First-principles data

tetragonal Mn₂PdZn (P4/mmm), under biaxial strain of +1.2% in the (001) plane
functional: AM05
remark: not the ground state
net magnetic moment μ: 1.9 μB per atom